Calculated properties

crystal  case  method  remark  energy of the crystal that it was cut from relative to the bulk monoclinic (P21/c) phase [meV per cation]
freestanding Hf$_{0.5}$Zr$_{0.5}$O$_2$ membrane with (001) faces and 2 cation layers, derived from the polar oIII polymorph (Pca2_1)  polar axis c, Hf and Zr in alternate planes, 1×2 cell, with 1 × (O²⁻ added on the positive face and O²⁻ taken off on the negative face) per 53 Å² cell, faces named by its polarization as cut  HSE06 on r2SCAN+rVV10 geometries  not checked against measurements  67.1
freestanding ZrO$_2$ membrane with (011) faces and 8 cation layers, derived from the polar oIII polymorph (Pca2_1)  polar axis along c, 1 H$_2$O adsorbed on each surface per 38 Å² cell  r2SCAN+rVV10  not checked against measurements  34.8
freestanding HfO$_2$ membrane with (001) faces and 6 cation layers, derived from the polar oIII polymorph (Pca2_1)  1×2 slab, polar c axis, 3 added F⁻ at the positive face and as many F on O sites at the negative face per 52 Å² cell  LDA on r2SCAN+rVV10 geometries  not checked against measurements  48.6